First-principles data

Calculations on a Zn atom (neighbours O at 1.80, 1.88 and 2.20 Å; nearest metal Zn at 2.90 Å; 2.41 Å from the defect) at an O vacancy (charge +2; the missing O was bonded to 2 Ga and 3 Zn; nearest metals Zn at 2.1 Å, Ga at 2.2 Å, Zn at 2.4 Å, Zn at 2.4 Å and Ga at 2.8 Å) in InGaZnO4 in a low-density amorphous state at 5.53 g/cm³ with r²SCAN ΔSCF (remark: not checked against measurements; a learned potential made the glass; includes a lasting rearrangement of the glass; without the cell's charged background, about 0.2 eV higher per unit of positive charge) yield a ΔBE(Zn 2p) relative to the Zn mean in the defect-free film of 0.94 eV.